gas-phase reaction GaF3(C2H4) → GaF3 + C2H4; ωB97M(2)//PBE0-D3(BJ) (remark: this method missed its lab check); bond dissociation energy at 298 K (as an enthalpy): 66.8 kJ/mol
gas-phase reaction Ge(OEt)4 → Ge(OEt)3 + OEt; ωB97M(2)//PBE0-D3(BJ) (remark: not checked against measurements); bond dissociation energy at 298 K (as an enthalpy): 390.8 kJ/mol